Computed values

| formula | space group | theory | remark | highest optical phonon frequency at Γ [1/cm] |
|---|---|---|---|---|
| AgTl2CrCl6 | C2/m | PET-OMat-S (machine-learned potential) | without LO-TO splitting | 280 |